monoclinic Ni2AuCu (#12) by HISS → net magnetization 0.5 μ_B/atom